{"formula": "B₂NAs", "sg": "P3m1", "xc": "r2SCAN+rVV10", "mean atomic volume [A^3/atom]": 12.0}
{"formula": "barium silver germanide BaAg₂Ge₂", "sg": "I4/mmm", "case": "+2.4% strain applied along the [100] axis", "xc": "r2SCAN+rVV10", "near-Fermi-level density of states (DOS, window half-width ≈ 0.2 eV) [states/eV per atom]": 0.363}
{"formula": "GeSi₅", "sg": "P3̄m1", "xc": "LDA", "remark": "doubtful: the gap is so narrow that the bands may be inverted", "m_e* [m_e]": 0.27}
{"formula": "niobium iridium silicide NbIrSi", "sg": "Pnma", "xc": "PET-MAD-S 1.6 (machine-learned potential)", "isotropic shear modulus μ (Hill approximation) [GPa]": 104.7, "Young's modulus (Voigt–Reuss–Hill average) [GPa]": 272.6, "Poisson's ratio from the Hill-averaged bulk and shear moduli": 0.302, "polycrystalline longitudinal elastic wave velocity v_l [km s⁻¹]": 5.600, "polycrystalline shear wave velocity [km s⁻¹]": 2.983, "Debye temperature from elastic constants [K]": 404.7}